hydroxylated α-cristobalite SiO2(101) (single silanols, 4.9 OH/nm²), reaction La-O-H* + ZnEt2 → La-O-ZnEt* + C2H6 (next cycle's ligand exchange; following O-H* + LaCp3 → O-La(C5H5)2* + CpH and then O-La(C5H5)2* + H2O → O-La(C5H5)(OH)* + CpH and then O-La(C5H5)(OH)* + H2O → O-La(OH)2* + CpH; the grafted La is bonded to two O and two OH of the surface), 1.63 nm² supercell | r2SCAN+rVV10 (remark: this method missed its lab check on barriers; a higher saddle may lie on the way; other bonds change too; the starting surface has a lower form) | intrinsic activation energy (adsorbed state to transition state) 0.64 eV
bare β-Si3N4(10-10), etch step HBr(g) → Br (on 1 Si) + H (on 1 N) (HBr splitting its H-Br bond, starting over Si and N), 1.32 nm² cell | r2SCAN+rVV10 (remark: not checked against measurements) | barrier height ΔE‡ above the adsorbed pre-reaction complex 0.26 eV | energy of the transition state with respect to the infinitely separated reactants -0.44 eV | energy barrier for the reverse reaction 1.62 eV
a-InGaZnO4 slab with a surface OH concentration of 6.9 per nm², reaction O-H* + SiH2Cl2 → O-SiH2Cl* + HCl (first ligand exchange), 1.16 nm² supercell | rev-vdW-DF2//r2SCAN+rVV10 (remark: r2SCAN+rVV10 missed its lab check on barriers; a higher saddle may lie on the way; one patch of a glass that a learned potential made) | intrinsic activation energy (adsorbed state to transition state) 0.60 eV | barrier height measured from the separated reactants -0.34 eV | reverse barrier from the adsorbed products 0.56 eV | overall energy barrier including desorption (largest rise from any state to a subsequent one) 0.60 eV
amorphous Al2O3 with 7.2 OH groups per square nanometer, reaction O-H* + TiCl4 → O-TiCl3* + HCl (first ligand exchange), 1.11 nm² surface cell | r2SCAN+rVV10 (remark: this method missed its lab check on barriers; a lower path may exist; one patch of a glass that a learned potential made; other bonds change too) | ΔE‡ (from the adsorbed state) 0.68 eV | ETS − E(separated reactants) -0.92 eV | reverse barrier from the adsorbed products 0.27 eV | overall energy barrier including desorption (largest rise from any state to a later one) 0.68 eV
dimerized Si0.5Ge0.5(100)-(2×1) with all dimer atoms singly capped by hydrogen, etch step (*Ge)(*Si)Ge(OH)2 + H2O(g) → (*Ge)Ge(OH)3 + *SiH (H2O breaking the Ge-Si back bond; once the site has reacted with 1 H2O), at the Ge that loses its 2.40 Å bond, starting from O at 1.79 and 1.80 Å, Si at 2.40 Å and Ge at 2.44 Å, 1.22 nm² surface cell | r2SCAN+rVV10 (remark: this method missed its lab check on barriers; one random arrangement of the alloy) | barrier height ΔE‡ above the adsorbed pre-reaction complex 1.73 eV | energy of the transition state with respect to the infinitely separated reactants 1.21 eV | energy barrier for the reverse reaction 1.23 eV
H-terminated Ge(111) (one H per surface Ge atom), etch step (*Ge)2Ge(OH)2 + H2O(g) + H2O(g) → (*Ge)Ge(OH)3 + *GeH + H2O(g) (H2O breaking the Ge-Ge back bond, with a second H2O as the proton's relay; once the site has reacted with 1 H2O), 1.25 nm² surface cell | HSE06-D3(BJ)//r2SCAN+rVV10 with a ωB97M-V cluster correction (remark: r2SCAN+rVV10 missed its lab check on barriers) | barrier height ΔE‡ above the adsorbed pre-reaction complex 2.09 eV | energy of the transition state with respect to the infinitely separated reactants 1.16 eV | reverse barrier from the adsorbed products 1.32 eV
clean AlN(0001)-(2×2) with Al adatoms, reaction AlCl3(g) → AlCl2* + Cl* (dissociative adsorption; AlCl2 goes to the Al adatom and Cl to the Al rest atom) at an adatom and the nearest rest atom (bare Al and bare Al), 1.00 nm² surface cell | HSE06-D3(BJ)//r2SCAN+rVV10 (remark: r2SCAN+rVV10 missed its lab check on barriers; a barrierless path may exist; a lower path may exist; one fragment hasn't reached its own site; the saddle may be that of another motion) | ΔE‡ (from the adsorbed state) 0.81 eV | ETS − E(separated reactants) -2.89 eV
vitreous ZnSnO3, reaction Zn-O + NH3 → Zn-NH2 + H-O of one molecule with one Zn-O bond, at one 1.96 Å bond picked for a low product, with the attacked Zn bonded to 4 O, and the leaving O to 3 Zn and 1 Sn at angles of 98°, 109° and 148° to the bond | r2SCAN+rVV10 (remark: barely checked against measurements; a learned potential made the glass; other bonds change too; probably about 0.2 eV too low, to judge by coupled cluster on molecules; the search is unsure in glasses with a metal; includes the molecule's move from another atom, where it may react more easily; the attacked bond doesn't fully break) | barrier height from the molecule's lowest-energy configuration adjacent to the bond 1.12 eV
GaN(0001) with 75% of the surface Ga atoms terminated by NH2 and 25% by NH3, etch step *Ga + *NH2 + HF(g) + H2O(g) → *Ga-F + H2O(g) + NH3(g) (HF turning NH2 into NH3, with H2O as the proton's relay), 1.05 nm² surface cell | rev-vdW-DF2//r2SCAN+rVV10 (remark: not checked against measurements; the polar slab has an unscreened field) | forward barrier measured from an intermediate 1.49 eV | ETS − E_separated reactants 0.21 eV | reverse barrier height referenced to an intermediate 0.71 eV
clean Si(111)-(2×2) adatom reconstruction, reaction Al(CH3)3(g) → Al(CH3)2* + CH3* (dissociative adsorption; Al(CH3)2 goes to the Si rest atom and CH3 to the Si adatom) at an adatom and the nearest rest atom (bare Si and bare Si), 1.54 nm² surface cell | RPBE//r2SCAN+rVV10 (remark: r2SCAN+rVV10 missed its lab check on barriers) | ΔE‡ (from the adsorbed state) 0.21 eV | ETS − E(separated reactants) -0.09 eV | activation energy for the back reaction 1.38 eV
otherwise clean (110)-oriented GaAs surface, reaction CH3* + H* → CH4(g) (recombinative desorption) at two top atoms that face each other across a trough (Ga-CH3 and As-H), 1.35 nm² surface cell | HSE06-D3(BJ)//r2SCAN+rVV10 (remark: r2SCAN+rVV10 missed its lab check on barriers) | reaction barrier 1.17 eV | reverse barrier from the adsorbed products 1.93 eV
clean InN(000-1)-2×2 with In adatoms, reaction GeH4(g) → GeH3* + H* (dissociative adsorption; GeH3 goes to the In adatom and H to the N rest atom) at an adatom and the nearest rest atom (bare In and bare N), 1.30 nm² cell | r2SCAN+rVV10 (remark: this method missed its lab check on barriers; no saddle was found; the barrier from the intact adsorbed state is unknown) | ΔE‡ (from the start of the path) 0.00 eV
(111) surface of diamond covered with hydrogen except at the reaction site, reaction SiH2(g) → SiH2* (addition to dangling bonds; the Si atom bridges the two sites) at two neighbouring top atoms (bare C and bare C), 0.88 nm² surface cell | HSE06-D3(BJ)//r2SCAN+rVV10 (remark: r2SCAN+rVV10 missed its lab check on barriers; a lower path may exist; a spin crossing wasn't calculated) | ΔE‡ (from the adsorbed state) 0.11 eV | activation energy for the back reaction 1.58 eV